Computed values

Q: What does rev-vdW-DF2//r2SCAN+rVV10 give for the reaction Zr* + 4 F* + 2 HBr(g) → Zr vacancy + ZrF2Br2(g) + 2 HF(g) at a top Zr atom (originally bonded to 6 F; already out on the surface, 6.4 Å from its lattice site) on fluorinated m-ZrO2(-111), F areal density 18.0 × 10¹⁴ cm⁻² (in a rebuilt form of the surface, 1.33 nm² cell) (remark: r2SCAN+rVV10 missed its lab check on which materials etch; the surface has many rebuilt forms, and lower ones may exist; the surface is metastable, as it has a lower form)?
A: The overall reaction energy per atom removed is 2.46 eV.

Q: What does HSE06-D3(BJ)//r2SCAN+rVV10 give for the etch reaction YF3(s) + 3 HBr(g) → YBr3(g) + 3 HF(g) of solid YF3 in Pnma (remark: only r2SCAN+rVV10 has a lab check's verdict)?
A: The overall reaction energy per atom removed is 4.26 eV.

Task: estimate the r2SCAN+rVV10 result for the etch reaction SnF4(s) + 4 NH3(g) → Sn(NH2)4(g) + 4 HF(g) of solid SnF4 in I4/mmm.
Answer: overall reaction energy per atom removed 4.41 eV

Q: What does HSE06-D3(BJ)//r2SCAN+rVV10 give for the reaction Hf* + 4 F* + 4 Zn(C2H5)2(g) → Hf vacancy + Hf(C2H5)4(g) + 4 ZnF(C2H5)(g) at a top Hf atom (originally bonded to 6 F) on amorphous HfF4 (1.39 nm² cell) (remark: r2SCAN+rVV10 missed its lab check on which materials etch; one site of one small amorphous model)?
A: The overall reaction energy per atom removed is 7.54 eV.

Q: What does r2SCAN+rVV10 give for the reaction Hf* + 4 F* + 2 CH3OH(g) → HfF2(OCH3)2(g) + 2 HF(g) at the added Hf atom (originally bonded to 6 F) on (100) surface of HfF4 with one extra HfF4 unit (1.52 nm² cell) (remark: this method missed its lab check on which materials etch)?
A: The overall reaction energy per atom removed is 2.92 eV.

Q: What does RPBE//r2SCAN+rVV10 give for the reaction Ga* + 3 F* + 3 SiBr4(g) → Ga vacancy + GaBr3(g) + 3 SiFBr3(g) at a top Ga atom (originally bonded to 5 F) on GaF3(01-12) at its fivefold site (2.01 nm² cell) (remark: r2SCAN+rVV10 missed its lab check on which materials etch)?
A: The overall reaction energy per atom removed is -0.60 eV.

Task: estimate the rev-vdW-DF2//r2SCAN+rVV10 result for the etch reaction 1/2 La2O3(s) + 3 HCl(g) + TMEDA(g) → LaCl3(TMEDA)(g) + 1.5 H2O(g) (TMEDA = tetramethylethylenediamine) of bulk La2O3 in P-3m1 (remark: only r2SCAN+rVV10 has a lab check's verdict).
Answer: overall reaction energy per atom removed -1.55 eV

Task: estimate the rev-vdW-DF2//r2SCAN+rVV10 result for the reaction Hf* + 4 F* + PMe3(g) → Hf vacancy + HfF4(PMe3)(g) at a top Hf atom (originally bonded to 6 F) on amorphous HfOF2 (1.39 nm² cell) (remark: not checked against measurements; one site of one small amorphous model).
Answer: overall reaction energy per atom removed 1.40 eV

Q: What does RPBE//r2SCAN+rVV10 give for the reaction Zr* + 4 F* + Zn(C2H5)2(g) → Zr vacancy + ZrF3(C2H5)(g) + ZnF(C2H5)(g) at a top Zr atom (originally bonded to 6 F) on amorphous ZrF4 (1.39 nm² cell) (remark: r2SCAN+rVV10 missed its lab check on which materials etch; one site of one small amorphous model)?
A: The overall reaction energy per atom removed is 2.48 eV.

Task: estimate the r2SCAN+rVV10 result for the reaction Co* + 2 Cl* + NMe3(g) → CoCl2(NMe3)(g) at the added Co atom (originally bonded to 4 Cl) on (10-14) surface of CoCl2 with one extra CoCl2 unit (1.49 nm² cell) (remark: not checked against measurements).
Answer: overall reaction energy per atom removed -0.02 eV

Task: estimate the r2SCAN+rVV10 result for the reaction Pb* + 2 F* + CO(g) → Pb vacancy + PbF2(CO)(g) at a top Pb atom (originally bonded to 7 F) on (111) surface of β-PbF2 (1.35 nm² cell) (remark: not checked against measurements; the vacancy's form may be peculiar to r2SCAN+rVV10).
Answer: overall reaction energy per atom removed 2.60 eV